First-principles data

According to r2SCAN+rVV10, a Fe atom occupying a Zn lattice site (Fe_Zn) (site 3 of 4) in Mg1 O3 Zn2 (space group Amm2) (1 in 8) has an a-axis lattice constant of 4.324 Å, a b-axis length of 3.471 Å, a lattice parameter c of 17.84 Å, a doped-site bond distance d_avg, averaged over the 5 nearest neighbours of 2.074 Å and a change in cell volume per atom of 0.448 %. Experiment gives CdSb2O6 (P-31m) a = 5.24, c = 4.8 Å (PbSb2O6 type). According to DFT-PBEsol, CdSb2O6 (space group P-31m) has an a-axis lattice constant of 5.280 Å and a lattice parameter c of 4.813 Å. At the r2SCAN+SOC level, Sc2SnN (space group P63/mmc) shows a mean density of states in a window of roughly ±0.2 eV centred on EF of 0.302 states/eV per atom. At the DFT-PBEsol level, neutral antisite Ti on the Co sublattice (Ti_Co) (site 2 of 2) in Al5 Co4 Ti1 (space group P4/mmm) (40-atom cell) shows an avg. 1NN radial relaxation around the defect (+ outward, − inward) of 0.115 Å and a maximum displacement of a host atom from its unrelaxed position of 0.133 Å.